{"compound": "L12 CrPd3", "space_group": "Pm-3m, #221", "system": "+6.75% [110]/[001] shear strain", "method": "r2SCAN", "remark": "not the ground state; without LO-TO splitting", "highest Γ-point phonon frequency [cm-1]": 237}